Formula; Space group; System; Method; Result
B-Nb2O5; -; Nb-site Ca (CaNb), on 1 of 8 sublattice sites; DFT-r2SCAN; "unit-cell parameter a 12.98 Å; b lattice parameter 4.988 Å; unit cell dimension c 5.574 Å; doped-site bond distance d_avg, averaged over the 6 nearest neighbours 2.325 Å; relative variation of the volume per atom 1.145 %"
orthorhombic HfPdGe; Cmc21, No. 36; -; DFT-r2SCAN; "unit-cell parameter a 4.270 Å; b lattice parameter 7.393 Å; unit cell dimension c 6.629 Å; theoretical density 11.35 g cm⁻³; ⟨dNN⟩ 2.613 Å; average distance from Hf to its 14 nearest neighbors 3.033 Å"
trirutile-type NiTa2O6; -; Ta-site Ag (AgTa), Ag doping level: 25%; DFT-r2SCAN; "unit-cell parameter a 4.688 Å; unit cell dimension c 9.055 Å; doped-site bond distance d_avg, averaged over the 6 nearest neighbours 2.174 Å; relative variation of the volume per atom -2.068 %"
tetragonal Zr3Pd2Zn; P4mm, No. 99; -; DFT-r2SCAN; "unit-cell parameter a 3.289 Å; unit cell dimension c 10.25 Å"
tetragonal Fe3Co4Si; I4/mmm, No. 139; -; DFT-r2SCAN; "unit-cell parameter a 3.994 Å; unit cell dimension c 11.27 Å"
famatinite Cu3SbS4; -; Cu-site Mg (MgCu) (site 2 of 2), on 1 of 12 sublattice sites; DFT-r2SCAN; "unit-cell parameter a 5.419 Å; unit cell dimension c 10.80 Å; doped-site bond distance d_avg, averaged over the 4 nearest neighbours 2.440 Å; relative variation of the volume per atom 2.346 %"
tetragonal Hf3Te2; I4/mmm, No. 139; Hf-site Re (ReHf) (10-fold site), on 1 of 15 sublattice sites; r2SCAN+rVV10; "unit-cell parameter a 3.665 Å; unit cell dimension c 18.14 Å; doped-site bond distance d_avg, averaged over the 10 nearest neighbours 2.982 Å; relative variation of the volume per atom -1.582 %"
trigonal TiSnTaSe6; P3m1, No. 156; Se-site I (ISe) (site 6 of 6), on 1 of 24 sublattice sites; r2SCAN+D3(BJ); "unit-cell parameter a 3.658 Å; unit cell dimension c 18.60 Å; doped-site bond distance d_avg, averaged over the 3 nearest neighbours 2.964 Å; relative variation of the volume per atom 2.367 %"
monoclinic Al8As7Sb; Cm, No. 8; Al-site Pb (PbAl) (site 5 of 8), on 1 of 16 sublattice sites; DFT-r2SCAN; "unit-cell parameter a 13.56 Å; b lattice parameter 4.095 Å; unit cell dimension c 14.18 Å; doped-site bond distance d_avg, averaged over the 4 nearest neighbours 2.787 Å; relative variation of the volume per atom 2.518 %"
monoclinic W2Mo2S7Te; Pm, No. 6; -; r2SCAN+D3(BJ); "unit-cell parameter a 5.544 Å; b lattice parameter 3.214 Å; unit cell dimension c 12.75 Å"
wolframite-type InVO4; -; -; DFT-r2SCAN; "unit-cell parameter a 4.738 Å; b lattice parameter 5.631 Å; unit cell dimension c 4.942 Å"
C15 HfCo2; Fd-3m; Pt substituting for Co, 1 in 16; DFT-r2SCAN; "unit-cell parameter a 6.923 Å; doped-site bond distance d_avg, averaged over the 6 nearest neighbours 2.531 Å"